Computed values

| Compound | System | Functional | Remark | Infrared intensity (per cell, field normal to the surface) [km/mol] |
|---|---|---|---|---|
| α-cristobalite SiO₂(101) surface with 4.9 single silanol groups per nm² | band of the O-H stretch of hydrogen-bonded OH bonded to Si (one mode per cell) at the reacting site after the step O-HfCl3* + H2S → O-HfCl2(SH)* + HCl (earlier: HfCl4 binds at O-H and loses Cl as HCl), 1.6 nm² cell | r²SCAN+rVV10 | not checked against measurements; the product may have lower forms | 220 |